Computed values

We ran r2SCAN+D3(BJ)+SOC on La2Ir3CuIn4 in P-4m2 and found that its DOS within ~0.2 eV of EF is 0.643 states/eV per atom.
When Ru4Ni3 in I4/mmm is calculated with DFT-r2SCAN, the DOS within ~0.2 eV of EF is 1.282 states/eV per atom.
When In2AlP3 in C2/m is calculated with DFT-PBEsol (remark: doubtful), the DOS within ~0.2 eV of EF is 0.306 states/eV per atom.
When Hf2MoAs6 in C222 is calculated with DFT-PBEsol (remark: doubtful), the DOS within ~0.2 eV of EF is 0.529 states/eV per atom.